DFT results

We ran DFT-HSE06 on Br incorporated on the P sublattice (Br_P) in In4AsP3 (space group P-43m) (an ordered alloy) and found that its highest stable charge is 2 e and its lowest stable charge is 0.00 e.

We ran LAK ΔSCF on r2SCAN geometries on an In atom (with a share of the trapped electrons; neighbours O at 2.10, 2.20, 2.33 and 2.42 Å; nearest metal In at 2.78 Å; 1.88 Å from the defect) at an O vacancy (charge 0; the missing O was bonded to 3 In and 1 Ga; nearest metals In at 1.9 Å, In at 2.1 Å, In at 2.3 Å, Ga at 2.9 Å and Zn at 3.3 Å) in amorphous indium gallium zinc oxide with an atomic ratio of In:Ga:Zn = 3:1:2 (remark: not checked against measurements; a learned potential made the glass) and found that its core-level In 3d binding-energy shift (relative to its element's mean in the defect-free film) is -0.27 eV.

We ran DFT-r2SCAN on boron interstitial in amorphous TaC (relaxed from the largest voids, mean over sites) (remark: a learned potential made the glass) and found that its Bader charge of B (at the easiest hop's saddle) is 0.92 e, its Bader volume of B (at the easiest hop's saddle) is 6.3 Å³, its magnetic moment of B (at the easiest hop's saddle) is 0 μB and its distance from B to its nearest atom (at the easiest hop's saddle) is 1.55 Å.

When Mn incorporated on the Al sublattice (Mn_Al) in 2H-AlN (charge +2, spin 1, about C3v symmetry, nucleus: Al with 4 N at 1.89 Å, 5.02 Å from the atom with the most spin) is calculated with DFT-HSE06 (remark: the isotropic part lacks core polarization), the isotropic ²⁷Al hyperfine coupling a is -0.64 MHz and the axial ²⁷Al hyperfine coupling b (A∥ = a + 2b) is 0.15 MHz.